Calculated properties

| formula | space group | case | theory | remark | result |
|---|---|---|---|---|---|
| Hf5C4O | R-3m | -2% uniaxial strain along [11-20] | HSE06 | - | computed E_g 0.00 eV |
| LiFeSe2 | I41/amd | - | PBEsol | - | electronic density of states near the Fermi level (within about 0.2 eV) 0.969 states/eV per atom; near-E_F spin polarization -68.65 %; largest local spin magnetic moment μ_spin 2.405 μ_B |
| Nb5WCo4 | P4/mmm | +1.5% uniaxial strain parallel to [001] | HISS | - | computed E_g 0.00 eV |
| Pt2In | P6_3/mmc | - | r²SCAN | - | formation energy per atom -0.42 eV/atom |
| hcp Lu | - | -0.75% uniaxial strain parallel to [11-20] | r²SCAN | without LO-TO splitting | highest phonon wavenumber at q = 0 (without LO–TO splitting) 127 cm⁻¹ |
| Cs2PtI6 | Fm-3m | - | PBEsol | doubtful | directional harmonic mean hole mass ⟨1/m_h*⟩⁻¹ 0.758 mₑ |
| Li5PTe | P4/mmm | - | r2SCAN0 | - | computed E_g 2.67 eV |
| Sr2Bi2S7 | Imma | - | SevenNet-0 (machine-learned potential) | - | cell volume per atom 26.6 Å³ per atom |
| Cu2BiMnSe4 | I-42m | - | LDA | doubtful: it includes the strain energy of another functional's geometry | formation energy per atom -0.04 eV/atom |
| Ga7AlS8 | P3m1 | +2% biaxial strain in the (0001) plane | HSE06+D3 | - | computed E_g 2.16 eV |
| PbRhF6 | R-3 | keeping the SnRhF6 lattice | BEEF-vdW | - | electronic density of states near the Fermi level (within about 0.2 eV) 0.799 states/eV per atom; near-E_F spin polarization -77.15 %; largest local spin magnetic moment μ_spin 0.596 μ_B |
| MgCd2HgS4 | I-42m | -0.8% uniaxial strain along [100] | HSE06 | - | computed lowest direct bandgap 2.228 eV; median photon energy of the optical transitions 7.036 eV; strain energy 0.180 meV/atom; uniaxial normal stress (compression negative) -0.229 GPa |
| Pb2ZnSTe2 | I4/mmm | under 4.5 GPa pressure | HSE06 | doubtful | computed E_g 0.30 eV |
| La6CoSn2 | P-62m | ε_biax = +0.75% in the (0001) plane | r²SCAN | - | strain perpendicular to the (0001) plane -0.725 % |
| FeAuAs4 | P2/m | - | PBEsol+DMFT | - | max. long-lived d moment (PM state) 0.361 μ_B; highest instantaneous on-site magnetic moment of the d electrons 1.644 μ_B; quasiparticle mass enhancement factor m*/m_b 1.316 |
| Ti5TaSb2 | P-4m2 | +1% uniaxial strain parallel to [001] | MS2 | doubtful: the average over energy may be far from the value at the Fermi level itself, and can even change the other way | electronic density of states near the Fermi level (within about 0.2 eV) 1.524 states/eV per atom |
| HfVSe2Te2 | P3m1 | under 1.5 GPa pressure | LDA | - | computed E_g 0.00 eV |
| YAlC | Cmcm | - | PBEsol | - | cell volume per atom 16.0 Å³ per atom |
| In2GaAs3 | C2/m | ε_biax = -1% in the (001) plane | PBEsol | - | longest Ga–neighbour distance in the first coordination sphere 3.286 angstrom; strain perpendicular to the (001) plane 0.564 % |
| CrNbCN | P4/mmm | ε_biax = +2.4% in the (001) plane | PBEsol | - | strain perpendicular to the (001) plane -0.773 % |
| Sc3NiZn2 | P-3m1 | - | PET-OMat-S (machine-learned potential) | - | formation energy per atom -0.41 eV/atom |
| NbPt3 | Pm-3m | - | HSE06 | without LO-TO splitting | highest phonon wavenumber at q = 0 (without LO–TO splitting) 168 cm⁻¹ |
| Pt3ZrTeSe7 | P3m1 | under 1 GPa pressure | r2SCAN+rVV10 | - | unit-cell parameter a 3.777 angstrom; lattice parameter c 21.64 angstrom; ρ_calc 8.428 g/cm^3; average distance from each atom to its closest neighbor 2.578 angstrom |
| MgZnSe2 | P3m1 | +4.5% uniaxial strain along [0001], other dimensions held | HSE06@PBE | - | computed lowest direct bandgap 2.370 eV |